Calculated properties

## Mg2 Pb1 S1 Se2 (C2/m, no. 12)
r2SCAN results
mean atomic volume: 22 Å³/atom

## Ba2Ca2P2O (I4/mmm)
PBEsol results
m_e*: 0.16 m_e

## C2 N4 V1 Zr5 (P-6m2, no. 187)
r2SCAN results
density: 6.876 g/cm^3
mean distance to the closest neighbouring atom: 2.251 Å
lattice constant a: 3.158 Å
cell parameter along the c axis: 16.42 Å
average V-site bond length (6 nearest neighbors): 2.182 Å

## ordered Ta0.5Nb0.5Pt (C2/m, no. 12), +2.4% equibiaxial strain in (001), other strain components zero
PBEsol results
computed energy gap: 0.0 eV

## Ir1 Li1 Sn1 Zr1 (F-43m, no. 216)
AM05 results
mean atomic volume: 16 Å³/atom

## In2STe2 (I41md)
PBEsol results
remark: doubtful
average electronic part of the relative permittivity: 6.559
long-wavelength refractive index n_∞ averaged over polarisation directions: 2.561

## Ag2 Ge1 Hg1 S4 (I-4, no. 82)
PBEsol results
Θ_D (elastic): 203.3 K

## Ag1 Al1 Au5 (P4/mmm, no. 123)
HISS+SOC results
remark: doubtful
average DOS within approximately ±0.2 eV of the Fermi level: 0.253 states/eV per atom

## PbBrI (R-3m), -1% biaxial strain in the (0001) plane
r²SCAN+D3(BJ) results
wavenumber of the lowest-lying optical phonon at the Brillouin zone centre (negative if imaginary): 15.58 cm⁻¹

## CuPt-ordered Ga0.5Al0.5As
PBEsol+D3 results
remark: doubtful: it includes the strain energy of another functional's geometry
heat of formation: -0.4 eV atom⁻¹

## Na1 Rh1 Te2 (R-3m, no. 166)
LAK results
computed smallest valence-to-conduction band gap at the same k-point: 1.002 eV

## ordered Ga1.5Al0.5Se0.5S2.5 (Cm, no. 8)
r2SCAN results
mean bond length at the S site for 2-fold coordination: 2.290 Å